First-principles data

Calculations on trigonal Be$_2$IP (space group P3m1) with PBE+D3(BJ) yield an enthalpy of formation of -0.24 eV/atom.